amorphous InGaZnO4 generated with a cooling rate of 3 K/ps, Zn atom (bonded to 4 O; 2.75 Å from the defect) at interstitial H (charge +1; as a hydroxyl; nearest metals Ga at 2.5 Å, Zn at 2.7 Å, Zn at 2.7 Å, In at 2.8 Å and Zn at 2.8 Å) by LAK on r2SCAN geometries (remark: such values missed their lab check; a learned potential made the glass) -> quadrupole coupling C_Q of ⁶⁷Zn -18.8 MHz
gallium zinc oxide (amorphous, 1 Ga per 5 Zn), Zn atom (bonded to 4 O; 3.59 Å from the defect) at an O vacancy (charge +2; the missing O was bonded to 1 Ga and 3 Zn; nearest metals Zn at 2.1 Å, Zn at 2.2 Å, Zn at 2.3 Å, Ga at 2.4 Å and Zn at 3.5 Å) by HSE06 on r2SCAN geometries (remark: such values missed their lab check; a learned potential made the glass; includes a lasting rearrangement of the glass; the sign means little, as η is near 1) -> quadrupole coupling C_Q of ⁶⁷Zn -24.4 MHz
amorphous In-Ga-Zn oxide (In:Ga:Zn = 1:1:4), Zn atom (bonded to 4 O; 3.83 Å from the defect) at interstitial H (charge -1; as a hydroxyl; nearest metals Zn at 2.4 Å, Zn at 2.5 Å, Ga at 2.5 Å, Ga at 2.8 Å and In at 3.2 Å) by HSE06 on r2SCAN geometries (remark: such values missed their lab check; a learned potential made the glass; it may ionize in a larger cell; metals trap two of the electrons, and in HSE06 such forms are almost never as stable as charge +1; includes a lasting rearrangement of the glass; the sign means little, as η is near 1) -> quadrupole coupling C_Q of ⁶⁷Zn 25.0 MHz
a-InGaZnO (In:Ga:Zn = 2:1:1), Zn atom (bonded to 5 O; to 4 O without the defect; 2.62 Å from the defect) at interstitial H (charge -1; as a hydroxyl; nearest metals Ga at 2.3 Å, Ga at 2.4 Å, Zn at 2.6 Å, Zn at 2.6 Å and Zn at 2.6 Å) by HSE06 on r2SCAN geometries (remark: such values missed their lab check; a learned potential made the glass; it may ionize in a larger cell; metals trap two of the electrons, and in HSE06 such forms are almost never as stable as charge +1) -> quadrupole coupling C_Q of ⁶⁷Zn 16.1 MHz
amorphous In-Ga-Zn oxide (In:Ga:Zn = 3:1:2), Zn atom (bonded to 4 O at 1.93 to 2.00 Å), defect-free, quenched sample 5 by HSE06 on r2SCAN geometries (remark: such values missed their lab check; a learned potential made the glass) -> quadrupole coupling C_Q of ⁶⁷Zn 16.0 MHz
a-InGaZnO (In:Ga:Zn = 1:3:6), Zn atom (bonded to 4 O at 1.90 to 2.01 Å), defect-free, quenched sample 2 by HSE06 on r2SCAN geometries (remark: such values missed their lab check; a learned potential made the glass) -> quadrupole coupling C_Q of ⁶⁷Zn 18.4 MHz
indium zinc oxide (amorphous, 1 In per 2 Zn), Zn atom (bonded to 4 O; 2.34 Å from the defect) at interstitial H (charge -1; as a hydroxyl; nearest metals Zn at 2.3 Å, Zn at 2.6 Å, Zn at 2.6 Å, Zn at 2.6 Å and Zn at 2.7 Å) by HSE06 on r2SCAN geometries (remark: such values missed their lab check; a learned potential made the glass; it may ionize in a larger cell; metals trap two of the electrons, and in HSE06 such forms are almost never as stable as charge +1) -> quadrupole coupling C_Q of ⁶⁷Zn -19.5 MHz
a-InGaZnO (In:Ga:Zn = 5:1:6), Zn atom (bonded to 4 O; 3.17 Å from the defect) at an O vacancy holding two H (charge +2; as one H on metal and a hydroxyl; the missing O was bonded to 2 In and 1 Ga; nearest metals Ga at 1.7 Å, In at 2.1 Å, Zn at 3.2 Å, In at 3.3 Å and Zn at 3.4 Å) by r²SCAN (remark: such values missed their lab check; a learned potential made the glass) -> quadrupole coupling C_Q of ⁶⁷Zn 26.9 MHz, field-gradient asymmetry η 0.64
a-InGaZnO (In:Ga:Zn = 1:3:2), Zn atom (bonded to 4 O; 2.91 Å from the defect) at interstitial H (charge +1; as a hydroxyl; nearest metals Zn at 2.4 Å, In at 2.5 Å, In at 2.8 Å, Ga at 2.9 Å and Zn at 2.9 Å) by HSE06 on r2SCAN geometries (remark: such values missed their lab check; a learned potential made the glass) -> quadrupole coupling C_Q of ⁶⁷Zn 19.3 MHz
amorphous Ga-Zn oxide (Ga:Zn = 1:1), Zn atom (bonded to 4 O; 3.05 Å from the defect) at an O vacancy holding two H (charge +2; as one H on metal and a hydroxyl; the missing O was bonded to 2 Ga and 1 Zn; nearest metals Ga at 1.7 Å, Ga at 2.1 Å, Zn at 2.2 Å, Zn at 3.3 Å and Zn at 3.5 Å) by HSE06 on r2SCAN geometries (remark: such values missed their lab check; a learned potential made the glass) -> quadrupole coupling C_Q of ⁶⁷Zn 32.8 MHz
a-InGaZnO (In:Ga:Zn = 2:1:3), Zn atom (bonded to 5 O; 2.26 Å from the defect) at interstitial H (charge +1; as a hydroxyl; nearest metals Zn at 2.3 Å, Zn at 2.4 Å, Ga at 2.5 Å, In at 2.9 Å and In at 2.9 Å) by LAK on r2SCAN geometries (remark: such values missed their lab check; a learned potential made the glass) -> quadrupole coupling C_Q of ⁶⁷Zn 23.3 MHz
indium zinc oxide (amorphous, 1 In per 3 Zn), Zn atom (bonded to 4 O at 1.96 to 2.07 Å), defect-free, quenched sample 4 by r²SCAN (remark: such values missed their lab check; a learned potential made the glass) -> quadrupole coupling C_Q of ⁶⁷Zn 33.7 MHz, field-gradient asymmetry η 0.56
a-InGaZnO (In:Ga:Zn = 1:1:2), Zn atom (bonded to 4 O at 1.93 to 2.01 Å), defect-free, quenched sample 6 by LAK on r2SCAN geometries (remark: such values missed their lab check; a learned potential made the glass) -> quadrupole coupling C_Q of ⁶⁷Zn 23.6 MHz
indium zinc oxide (amorphous, 1 In per 5 Zn), Zn atom (bonded to 4 O; 3.02 Å from the defect) at interstitial H (charge -1; as H on metal; nearest metals Zn at 1.6 Å, Zn at 1.9 Å, Zn at 2.4 Å, Zn at 2.4 Å and Zn at 2.9 Å) by HSE06 on r2SCAN geometries (remark: such values missed their lab check; a learned potential made the glass; usually not the lowest form at this charge) -> quadrupole coupling C_Q of ⁶⁷Zn 17.6 MHz
amorphous In-Ga-Zn oxide (In:Ga:Zn = 4:1:1), Zn atom (bonded to 4 O and 1 H; to 5 O without the defect; 2.19 Å from the defect) at an O vacancy holding one H (charge +1; as H on metal; the missing O was bonded to 2 In, 1 Ga and 1 Zn; nearest metals Ga at 2.0 Å, Zn at 2.2 Å, In at 2.4 Å, In at 2.6 Å and In at 2.8 Å) by LAK on r2SCAN geometries (remark: such values missed their lab check; a learned potential made the glass; the sign means little, as η is near 1) -> quadrupole coupling C_Q of ⁶⁷Zn 21.2 MHz
indium zinc oxide (amorphous, 2 In per 1 Zn), Zn atom (neighbours O at 1.81, 1.86 and 1.98 Å; nearest metal Zn at 2.86 Å; 2.28 Å from the defect) at an O vacancy (charge +2; the missing O was bonded to 1 In and 3 Zn; nearest metals Zn at 2.0 Å, Zn at 2.0 Å, Zn at 2.3 Å, In at 2.7 Å and In at 3.3 Å) by r²SCAN (remark: such values missed their lab check; a learned potential made the glass) -> quadrupole coupling C_Q of ⁶⁷Zn 50.8 MHz, field-gradient asymmetry η 0.76
gallium zinc oxide (amorphous, 2 Ga per 1 Zn), Zn atom (bonded to 5 O; 3.66 Å from the defect) at interstitial H (charge -1; as a hydroxyl; nearest metals Zn at 2.6 Å, Zn at 2.6 Å, Zn at 2.6 Å, Zn at 2.7 Å and Zn at 2.7 Å) by LAK on r2SCAN geometries (remark: such values missed their lab check; a learned potential made the glass; metals trap two of the electrons, and in HSE06 such forms are almost never as stable as charge +1; includes a lasting rearrangement of the glass) -> quadrupole coupling C_Q of ⁶⁷Zn 25.8 MHz
amorphous Ga-Zn oxide (Ga:Zn = 1:2), Zn atom (bonded to 4 O; 3.82 Å from the defect) at an O vacancy holding one H (charge +1; as H on metal; the missing O was bonded to 2 Ga and 1 Zn; nearest metals Ga at 1.8 Å, Zn at 1.9 Å, Zn at 2.5 Å, Ga at 3.2 Å and Zn at 3.6 Å) by LAK on r2SCAN geometries (remark: such values missed their lab check; a learned potential made the glass; includes a lasting rearrangement of the glass) -> quadrupole coupling C_Q of ⁶⁷Zn -12.2 MHz
a-InGaZnO (In:Ga:Zn = 2:1:2), Zn atom (bonded to 4 O; 2.25 Å from the defect) at an O vacancy holding one H (charge -1; as H on metal; the missing O was bonded to 3 In and 1 Ga; nearest metals Ga at 1.6 Å, In at 2.2 Å, In at 2.4 Å, In at 2.5 Å and Ga at 3.4 Å) by HSE06 on r2SCAN geometries (remark: such values missed their lab check; a learned potential made the glass; the structure isn't a minimum in HSE06; it may ionize in a larger cell; metals trap two of the electrons, and in HSE06 such forms are almost never as stable as charge +1) -> quadrupole coupling C_Q of ⁶⁷Zn 29.2 MHz
a-InGaZnO (In:Ga:Zn = 3:1:1), Zn atom (bonded to 4 O; 3.44 Å from the defect) at an O vacancy (charge +2; the missing O was bonded to 2 In and 2 Zn; nearest metals In at 2.0 Å, Zn at 2.3 Å, Zn at 2.3 Å, In at 3.0 Å and Zn at 3.4 Å) by r²SCAN (remark: such values missed their lab check; a learned potential made the glass; includes a lasting rearrangement of the glass) -> quadrupole coupling C_Q of ⁶⁷Zn 15.7 MHz, field-gradient asymmetry η 0.77
amorphous In-Ga-Zn oxide (In:Ga:Zn = 5:1:3), Zn atom (neighbours O at 1.93, 1.94 and 2.04 Å; H at 1.64 Å; nearest metal In at 2.75 Å; 1.64 Å from the defect) at an O vacancy holding one H (charge -1; as H on metal; the missing O was bonded to 3 In and 1 Zn; nearest metals In at 1.9 Å, Zn at 2.3 Å, In at 2.3 Å, In at 2.5 Å and In at 3.7 Å) by HSE06 on r2SCAN geometries (remark: such values missed their lab check; a learned potential made the glass; it may ionize in a larger cell; metals trap two of the electrons, and in HSE06 such forms are almost never as stable as charge +1) -> quadrupole coupling C_Q of ⁶⁷Zn 15.8 MHz, field-gradient asymmetry η 0.44